gaseous In(allyl)Me2, name: (allyl)dimethylindium
functional: ωB97M-V//ωB97X-D3(BJ)
C 2p share of the orbital emptied by vertical ionization: 83 %
In 5p share of the orbital emptied by vertical ionization: 8 %
root-mean-square radius of the orbital emptied by vertical ionization: 2.0 Å

Cl-covered Si(001)-2×1, strained by −3.0% in its plane, reaction H2(g) + Cl* → H* + HCl(g) (exchange with a surface group; the two bonds swap partners) at a surface Si atom, 2.22 nm² cell
functional: ωB97M-V//r²SCAN+rVV10
remark: not checked against measurements
activation barrier (from the adsorbed state): 2.37 eV
transition-state energy (relative to the separated reactants): 2.33 eV
reverse barrier (from the adsorbed products): 1.79 eV

OH-terminated m-ZrO₂(1̄11) (4.5 bridging OH nm⁻²), surface Zr atom (bonded to 6 O, and to O of the adsorbate; 1.5 Å below the adsorbate-free surface's top heavy atom) beside intact adsorbed acetic acid, θ = 0.75 nm⁻²
functional: PBEsol ΔSCF on r²SCAN+rVV10 geometries
remark: its lab check passed, but had no case like this; at best metastable, as a reacted form is lower; a bond of the surface opens; less sure for a transition metal in a compound
core-level Zr 3d5/2 binding-energy shift (relative to the substrate's own line): 0.11 eV

diamond (carbon), hydrogen on a lattice site, uncharged, unpaired electrons: 1, H shifted off its ideal site, 1E20 defects per cm³
functional: r²SCAN + T-matrix and Boltzmann transport
remark: this method missed its lab check; leaves out scattering by the defect's spin or reorientation
lattice thermal conductivity at 300 K (with only the defect's mass change): 1660 W/(m K)
lattice thermal conductivity at 300 K (with only the defect's force-constant change): 635 W/(m K)

gaseous Os(OH)3, name: trihydroxoosmium
functional: binary-encounter-Bethe (BEB) theory on Hartree-Fock orbitals with an ωB97M-V threshold
remark: not checked against measurements; Hartree-Fock's electronic state may differ from DFT's
peak total electron-impact ionization cross section: 10.6 Å²
electron energy at the peak of the ionization cross section: 89 eV

excess Cu atom in non-crystalline ZrSiO₄, ensemble mean over amorphous models, lowest-energy site in each
functional: PBEsol on r²SCAN geometries
remark: not checked against measurements; a learned potential made the glass
transition level above valence band (+2/+1): 1.03 eV

amorphous In-Ga-Zn oxide (In:Ga:Zn = 10:1:1), O atom (neighbours Ga at 1.87 Å (which has 4 O), In at 2.11 Å (4 O), In at 2.15 Å (5 O); 2.5 Å from the defect) at an O vacancy (charge 0; the missing O was bonded to 3 In; nearest metals In at 1.8 Å, In at 2.3 Å, In at 2.3 Å, In at 3.1 Å and In at 3.6 Å)
functional: r²SCAN with half a core hole
remark: such values missed their lab check; a learned potential made the glass; it may ionize in a larger cell
shift of the onset of the O K-edge absorption (relative to the same atom without the defect): -0.75 eV
shift of the centroid of the O K-edge absorption (relative to the same atom without the defect): -0.20 eV

amorphous In-Ga-Zn-O (In:Ga:Zn = 1:2:1), O atom (bonded to 2 Ga and 1 Zn; 3.56 Å from the defect) at interstitial H (charge -1; as a hydroxyl; nearest metals Ga at 2.5 Å, Ga at 2.6 Å, Ga at 2.9 Å, Ga at 3.0 Å and Zn at 3.2 Å)
functional: HSE06 on r²SCAN geometries
remark: such values missed their lab check; a learned potential made the glass; metals trap two of the electrons, and in HSE06 such forms are almost never as stable as charge +1
quadrupole coupling C_Q of ¹⁷O: 5.30 MHz

single N-for-O substitution in an amorphous oxide with cation composition In:Ga:Zn = 2:1:2, O site, original bond lengths Zn–O 1.88 Å, Ga–O 2.07 Å, In–O 2.16 and 2.34 Å, E_F at the CBM, referenced to ½N₂ and ½O₂
functional: HSE06
remark: a learned potential made the glass; not checked against measurements, and a related check on crystals missed; one site in one model
formation energy (charge +1): 5.37 eV
formation energy (charge -1): 3.95 eV

the gas-phase ion-pair formation e⁻ + Me2S → SMe⁻ + CH3⁺ + e⁻, parent molecule: dimethyl sulfide
functional: PBE0-D3(BJ)//ωB97X-D3(BJ)
remark: not checked against measurements
thermochemical threshold energy at 0 K: 11.34 eV

one Ni atom on a free-standing trigonal-prismatic (1H) WS₂ monolayer missing one S atom from its upper face, adsorbed from below
functional: r²SCAN+rVV10
Bader charge of Ni: 0.39 e
Hirshfeld moment of Ni: 0.00 μB
net spin moment: 0 μB
shortest Ni-S distance: 2.09 Å
shortest Ni-W distance: 2.50 Å

the reaction C2H5* → CH3* + CH2* on Al-terminated θ-CuAl2(001)
functional: rev-vdW-DF2
C-C distance in the transition state (breaking bond): 2.18 Å
magnitude of the transition state's imaginary frequency (rigid slab): 541 cm-1
net Bader charge on the adsorbate in the transition state: -1.26 e
zero-point correction to the forward barrier: -0.13 eV